Calculated properties

trigonal Ba6Ru3O14 (P3, trigonal), (0001) slab, top layer 3 O, then Ru
functional: r2SCAN
work function: 3.27 eV